Simulation summary

Within transition-state theory on r2SCAN+rVV10, the reaction Si-CH3 + HCl → Si-Cl + CH4 of one molecule with one Si-CH3 bond in Si30C10O55H30 model of organosilicate glass (SiCOH) with a methyl-to-silicon ratio of 1:3 (scission of a representative 1.83 Å bond, with 3 O and 1 C around the attacked silicon and 3 H and 1 Si around the leaving carbon, whose other bonds lie 110°, 110° and 112° from it) (remark: not checked against measurements; the glass is a bond-switching model; no tunnelling or back reaction) is found to have a log₁₀(k0/s⁻¹) at 900 °C, with the zero-point term absorbed into the prefactor k0 of 12.8. Within transition-state theory on r2SCAN+rVV10, the reaction Si-N + NH3 → Si-NH2 + H-N of one molecule with one Si-N bond in hydrogenated silicon nitride glass (SiN:H, H atomic fraction 20%) represented by Si44N62H26 (representative scissile bond of 1.71 Å, attacked Si center 4-fold coordinated by N, departing N 3-fold by Si, angled 111° and 131° from that bond) (remark: not checked against measurements; the glass is a bond-switching model; the attacked bond doesn't fully break; no tunnelling or back reaction) is found to have a log₁₀(k0/s⁻¹) at 900 °C, with the zero-point term absorbed into the prefactor k0 of 13.1. The reaction Si-CH3 + H2O → Si-OH + CH4 of one molecule with one Si-CH3 bond in organosilicate glass (SiCOH) with CH3/Si = 2/3 (Si27C18O45H54 model) (single site chosen for a low-energy transition state: bond length 1.83 Å, Si under attack with 3 O and 1 C neighbors, departing C with 3 H and 1 Si neighbors and angles to the bond of 111°, 111° and 111°) was studied in transition-state theory on r2SCAN+rVV10 (remark: not checked against measurements; the glass is a bond-switching model; no tunnelling or back reaction), where its log₁₀(k0/s⁻¹) at 900 °C, with the zero-point term absorbed into the prefactor k0 equals 11.5. The reaction Si-C + NH3 → Si-NH2 + H-C of one molecule with one Si-C bond in CH2-bridged OSG (SiCOH) with CH2 at 25% of the bridging sites (modeled as Si32C16O48H32) (single site chosen for a low-energy transition state: bond length 1.88 Å, Si under attack with 1 O and 3 C neighbors, departing C with 2 H and 2 Si neighbors and angles to the bond of 103°, 112° and 120°) was studied in transition-state theory on r2SCAN+rVV10 (remark: not checked against measurements; the glass is a bond-switching model; no tunnelling or back reaction), where its log₁₀(k0/s⁻¹) at 900 °C, with the zero-point term absorbed into the prefactor k0 equals 13.5. Within transition-state theory on r2SCAN+rVV10, the reaction Si-H + HCl → Si-Cl + H2 of one molecule with one Si-H bond in amorphous hydrogenated silicon carbonitride (a-SiCN:H) containing 39 at.% hydrogen (Si36N22C28H54 model) (one typical bond, r(Si–H) = 1.5 Å, CN(attacked Si) = 1 H + 1 N + 2 C, CN(leaving H) = 1 Si) (remark: not checked against measurements; the glass is a bond-switching model; no tunnelling or back reaction) is found to have a log₁₀(k0/s⁻¹) at 25 °C, with the zero-point term absorbed into the prefactor k0 of 12.6, a log10(k/s⁻¹) at 400 °C, with the molecule already next to the bond of 1.8, a log10 per-bond rate (s⁻¹, equilibrated with 1 bar of gas, 400 °C) of -1.4, a log₁₀(k0/s⁻¹) at 400 °C, with the zero-point term absorbed into the prefactor k0 of 12.4, a log10(k/s⁻¹) at 900 °C, with the molecule already next to the bond of 6.3 and a log10 per-bond rate (s⁻¹, equilibrated with 1 bar of gas, 900 °C) of 2.0. The reaction B-O + NH3 → B-NH2 + H-O of one molecule with one B-O bond in borophosphosilicate glass with three B and two P to 14 Si (modelled as Si28B6P4O75) (at one 1.37 Å bond picked as typical, with the attacked B bonded to 3 O, and the leaving O to 1 B and 1 Si at an angle of 138° to the bond) was studied in transition-state theory on r2SCAN+rVV10 (remark: not checked against measurements; the glass is a bond-switching model; no tunnelling or back reaction), where its log₁₀(k0/s⁻¹) at 900 °C, with the zero-point term absorbed into the prefactor k0 equals 14.0. Within transition-state theory on r2SCAN+rVV10, the reaction Si-O + HF → Si-F + H-O of one molecule with one Si-O bond in a-Si2N2O (attack on Si bonded to 3 O and 1 N, cleaving one typical 1.61 Å bond to O that bridges 2 Si at 122°) (remark: not checked against measurements; a learned potential made the glass; other bonds change too; the highest of 2 saddles; the attacked bond doesn't fully break; no tunnelling or back reaction) is found to have a log₁₀(k0/s⁻¹) at 25 °C, with the zero-point term absorbed into the prefactor k0 of 13.5, a log10(k/s⁻¹) at 400 °C, with the molecule already next to the bond of -0.1, a log10 per-bond rate (s⁻¹, equilibrated with 1 bar of gas, 400 °C) of -4.7, a log₁₀(k0/s⁻¹) at 400 °C, with the zero-point term absorbed into the prefactor k0 of 12.9, a log10(k/s⁻¹) at 900 °C, with the molecule already next to the bond of 5.2 and a log10 per-bond rate (s⁻¹, equilibrated with 1 bar of gas, 900 °C) of -0.5. Within transition-state theory on r2SCAN+rVV10, the reaction Si-O + NH3 → Si-NH2 + H-O of one molecule with one Si-O bond in SiCO glass without hydrogen (carbon content 9 at.%, represented by Si42C10O64) (for one representative 1.61 Å Si–O bond, attacked Si coordinated by 4 O, leaving O by 2 Si, Si–O–Si angle 122°) (remark: not checked against measurements; the glass is a bond-switching model; no tunnelling or back reaction) is found to have a log₁₀(k0/s⁻¹) at 25 °C, with the zero-point term absorbed into the prefactor k0 of 15.4, a log10(k/s⁻¹) at 400 °C, with the molecule already next to the bond of -0.2, a log10 per-bond rate (s⁻¹, equilibrated with 1 bar of gas, 400 °C) of -6.8, a log₁₀(k0/s⁻¹) at 400 °C, with the zero-point term absorbed into the prefactor k0 of 14.3, a log10(k/s⁻¹) at 900 °C, with the molecule already next to the bond of 5.7 and a log10 per-bond rate (s⁻¹, equilibrated with 1 bar of gas, 900 °C) of -1.7. Within transition-state theory on r2SCAN+rVV10, the reaction Si-N + H2O → Si-OH + H-N of one molecule with one Si-N bond in amorphous SiOCN with 11 at.% H (Si40O40N18C10H14 model) (single site picked for low TS energy, d(Si–N) = 1.73 Å, attacked Si coordination 2 O + 1 N + 1 C, leaving N coordination 3 Si, ∠Si–N–Si = 107° and 135° from that bond) (remark: not checked against measurements; the glass is a bond-switching model; rough, as the saddle's unstable mode wasn't resolved; the attacked bond doesn't fully break; no tunnelling or back reaction) is found to have a log₁₀(k0/s⁻¹) at 25 °C, with the zero-point term absorbed into the prefactor k0 of 11.0, a log10(k/s⁻¹) at 400 °C, with the molecule already next to the bond of 4.0, a log10 per-bond rate (s⁻¹, equilibrated with 1 bar of gas, 400 °C) of 0.6, a log₁₀(k0/s⁻¹) at 400 °C, with the zero-point term absorbed into the prefactor k0 of 11.1, a log10(k/s⁻¹) at 900 °C, with the molecule already next to the bond of 7.0 and a log10 per-bond rate (s⁻¹, equilibrated with 1 bar of gas, 900 °C) of 2.4. The reaction Si-N + H2O → Si-OH + H-N of one molecule with one Si-N bond in Si-rich a-SiN:H with 13 at.% H (Si52N56H16 model) (one Si–N bond (1.78 Å) chosen for a low-lying TS, with 3 N and 1 Si around the attacked Si and 3 Si around the leaving N, whose other bonds lie at 103° and 113° to it) was studied in transition-state theory on r2SCAN+rVV10 (remark: not checked against measurements; the glass is a bond-switching model; no tunnelling or back reaction), where its log₁₀(k0/s⁻¹) at 25 °C, with the zero-point term absorbed into the prefactor k0 equals 14.8, its log10(k/s⁻¹) at 400 °C, with the molecule already next to the bond equals 10.6, its log10 per-bond rate (s⁻¹, equilibrated with 1 bar of gas, 400 °C) equals 6.7, its log₁₀(k0/s⁻¹) at 400 °C, with the zero-point term absorbed into the prefactor k0 equals 13.8, its log10(k/s⁻¹) at 900 °C, with the molecule already next to the bond equals 11.7 and its log10 per-bond rate (s⁻¹, equilibrated with 1 bar of gas, 900 °C) equals 6.1. Within transition-state theory on r2SCAN+rVV10, the reaction Al-O + H2S → Al-SH + H-O of one molecule with one Al-O bond in a-Al2O3 (one site selected for a low-lying transition state and product, d(Al–O) = 1.88 Å, ∠Al–O–Al = 94° and 131° involving this bond, attacked Al with 5 O neighbors, leaving O with 3 Al) (remark: not checked against measurements; a learned potential made the glass; other bonds change too; the attacked bond doesn't fully break; a higher saddle may lie on the way; no tunnelling or back reaction) is found to have a log₁₀(k0/s⁻¹) at 25 °C, with the zero-point term absorbed into the prefactor k0 of 14.4, a log₁₀(k0/s⁻¹) at 400 °C, with the zero-point term absorbed into the prefactor k0 of 13.6 and a log₁₀(k0/s⁻¹) at 900 °C, with the zero-point term absorbed into the prefactor k0 of 13.3. The reaction Al-N + H2O → Al-OH + H-N of one molecule with one Al-N bond in a-AlN (one scissile bond of 2.04 Å picked for a low-energy TS, attacked Al centre bearing 4 N, departing N bearing 4 Al at 87°, 114° and 116° to the scissile bond) was studied in transition-state theory on r2SCAN+rVV10 (remark: not checked against measurements; a learned potential made the glass; no tunnelling or back reaction), where its log₁₀(k0/s⁻¹) at 25 °C, with the zero-point term absorbed into the prefactor k0 equals 13.2, its log₁₀(k0/s⁻¹) at 400 °C, with the zero-point term absorbed into the prefactor k0 equals 13.2 and its log₁₀(k0/s⁻¹) at 900 °C, with the zero-point term absorbed into the prefactor k0 equals 13.2.